DFT results

Within DFT (PBEsol), NaCl-type SbTh (001) (15.7 Å film) is found to have a surface energy σ of 0.7 J/m².